* N on O's site near the interface of amorphous Al2O3 on β-Ga2O3(-201), 3.3 Å into the β-Ga2O3 from interface 1: HSE06 (remark: one site in one model; this method missed its lab check) E(+2/0) − EV(β-Ga2O3) 1.73 eV, E(0/-1) − EV(β-Ga2O3) 2.77 eV
* an O vacancy with added N near the interface of amorphous SiO2 on β-Ga2O3(-201), 1.0 Å into the β-Ga2O3 from interface 1: TASK (remark: one site in one model; a metastable level in HSE06; the defect moves or rebonds away from this site; includes a wider rearrangement of the stack; the same calculation in HSE06 missed its lab check) E(+3/+2) − EV(β-Ga2O3) 2.23 eV